At the r2SCAN meta-GGA level, Si-doped Σ5 (210)[001] symmetric tilt grain boundary of bcc W (one solute atom per 0.90 nm²) (remark: not checked against measurements) shows a FS segregation energy with the solute staying at the site exposed by cleavage, substitutional site in bulk W as zero (negative = bound) of -2.81 eV.